| formula | space group | theory | E_form [eV per atom] | experiment |
|---|---|---|---|---|
| CdSnPCl | P3m1 | rev-vdW-DF2 | -0.21 | - |
| HfN | P63/mmc | DFT (PBEsol) | -1.52 | HfN (Fm-3m): formation enthalpy -374 kJ/mol (298 K) |